Calculated properties

DFT-r2SCAN predicts that a free-standing [100] NW (diameter 1.35 nm) of Cu in Fm3̄m (45 atoms per unit cell) (remark: this method missed its lab check on elements' work functions) has a work function Φ of 4.35 eV. r2SCAN+rVV10//rev-vdW-DF2 gives the reaction Al(MeCp)I* → AlI* + (MeCp)* on Al/Sc-terminated Al3Sc(111) (remark: this method puts whole depositions too far uphill; an adsorbate has partly split) a ΔE_rxn (species adsorbed separately) of -0.50 eV. DFT-r2SCAN gives hafnium on the lithium site in ferroelectric LiNbO₃ in R3c a shortest Hf–O bond length, q = +3 of 2.02 Å and a hafnium displacement from the lattice site in the +3 charge state of 0.05 Å. ωB97M-V//ωB97X-D3(BJ) predicts that the gas-phase dipolar dissociation e⁻ + Be(OH) → Be⁺ + OH⁻ + e⁻ (remark: not checked against measurements) has a thermochemical onset at 0 K of 11.78 eV. r2SCAN+rVV10 predicts that Mg-doped wurtzite AlN with 18.8% cation substitution and compensating N vacancies on 6.25% of N sites (fully relaxed Al₃₉Mg₉N₄₅ supercell, one special quasi-random structure) (remark: this method missed its lab check) has a thickness coupling coefficient kt² of 14.7 %. LAK on r2SCAN geometries predicts that a Zn atom (neighbours O at 1.96, 2.01 and 2.10 Å; nearest metal Ga at 2.71 Å; 1.61 Å from the defect) at an O vacancy (charge +1; the missing O was bonded to 1 In, 1 Ga and 2 Zn; nearest metals Zn at 1.6 Å, Ga at 1.9 Å, Zn at 2.3 Å, In at 3.0 Å and Ga at 3.2 Å) in amorphous InGaZnO4 (remark: a learned potential made the glass; the structure isn't a minimum in HSE06; this form is never the stable one in HSE06) has an integrated s spin density within the atom's PAW sphere of 0.060 electrons, a p-electron spin moment of the atom within its PAW sphere of 0.047 electrons and a nd↑ − nd↓ in the atom's PAW sphere of 0.006 electrons. r2SCAN+rVV10//rev-vdW-DF2 predicts that the reaction Ti(N(CH3)2)3Cp(g) + 1/2 [Al(N(CH3)2)3]2(g) + 15/2 H2(g) → TiAl(s) + 3 HN(CH3)2(g) + 3 CH3NCH2(g) + 5 CH4(g) (remark: this method missed its lab check, putting depositions too far uphill) has a ΔE_elec of reaction of 0.57 eV, a reaction free energy at 200 °C with each gas at 1 bar of -1.08 eV, a reaction free energy at 300 °C with each gas at 1 bar of -1.59 eV and a reaction free energy at 400 °C with each gas at 1 bar of -2.07 eV. r2SCAN+rVV10 predicts that one CO molecule in amorphous SiBCN with 8% H (modelled as Si28B24N54C8H10) (at one cell's bottleneck, in a ring of 7 Si, 2 B and 9 N atoms, centred 1.65 Å from the nearest atom of the undisturbed glass, closest contact C to H 1.93 Å, at the transition state) (remark: the glass is a bond-switching model; for the intact gas, which may also react with the glass) has a highest harmonic normal-mode frequency of the gas species with the glass network fixed of 2090 cm^-1, a 2nd highest guest harmonic frequency in the frozen-host approximation of 270 cm^-1, a 3rd highest harmonic vibrational wavenumber of the guest in the rigid glass of 250 cm^-1, a 4th largest harmonic wavenumber of the guest species with the host immobilized of 190 cm^-1 and a 5th largest harmonic wavenumber of the guest species with the host immobilized of 110 cm^-1. PBEsol at r2SCAN's lattice predicts that oxygen at an interstitial site neighboring gold on a lattice site in diamond cubic Si in Fd3̄m (charge -1, Cs symmetry, local vibrational mode: the highest of 2, an asymmetric Si-O-Si stretch) has a harmonic wavenumber for a supercell of 64 lattice sites with single-k-point sampling of 1062 cm^-1. HSE06 ΔSCF on r2SCAN geometries gives a Ga atom (neighbours O at 1.88, 1.88, 1.88 and 1.89 Å; nearest metal Ga at 3.12 Å) in amorphous Ga-Zn oxide (Ga:Zn = 1:1) (defect-free, quenched sample 1) (remark: not checked against measurements; a learned potential made the glass) a Ga 2p core-level binding energy shift relative to the Ga average in the defect-free film of 0.33 eV. DFT-r2SCAN gives an O atom (neighbours Ga at 1.87 Å (which has 4 O), Ga at 1.88 Å (4 O), Ga at 1.91 Å (3 O); 3.16 Å from the defect) at an O vacancy (charge 0; the missing O was bonded to 2 In and 1 Ga; nearest metals Ga at 1.5 Å, In at 1.7 Å, In at 2.7 Å, Ga at 3.1 Å and Ga at 3.2 Å) in non-crystalline In-Ga oxide of metal composition In:Ga = 1:1 (remark: not checked against measurements; a learned potential made the glass; with the core hole its sign may differ) an initial-state O 1s core-level binding energy shift relative to the O average in the defect-free film of 0.45 eV and an initial-state chemical shift of the O 1s XPS binding energy from the same atom's defect-free value of -0.39 eV. B2GP-PLYP-D3(BJ)//ωB97X-D3(BJ) gives the gas-phase dissociative ionization e⁻ + Hdmap → dmap⁺ (rearranged) + H + 2 e⁻ (parent molecule: 1-dimethylamino-2-propanol, dmap: 1-dimethylamino-2-propoxyl radical) (remark: this method's mean absolute error is over its lab check's limit) a thermochemical onset at 0 K of 9.10 eV.